First-principles data

formula & system & method & remark & Zn 1s binding energy shift without final-state effects, relative to the Zn average in the defect-free film [eV] & defect-induced initial-state shift in the Zn 1s binding energy of the same atom [eV] \\
\hline
a-In–Ga–Zn–O with cation ratio In:Ga:Zn = 1:1:4 & Zn atom (neighbours O at 2.07, 2.10, 2.13 and 2.27 Å; H at 1.67 Å; nearest metal In at 2.80 Å; 1.67 Å from the defect) at an O vacancy with one H 4.2 Å away (charge -1; as H on metal; the missing O was bonded to 1 In and 3 Zn; the metals nearest to the vacant site are Ga at 1.5 Å, In at 1.8 Å, Zn at 2.5 Å, Zn at 2.6 Å and Zn at 3.3 Å) & r2SCAN & not checked against measurements; a learned potential made the glass; metals trap two of the electrons, and in HSE06 such forms are almost never as stable as charge +1; without the cell's charged background, about 0.2 eV higher per unit of positive charge; with the core hole its sign may differ & 0.54 & 0.55 \\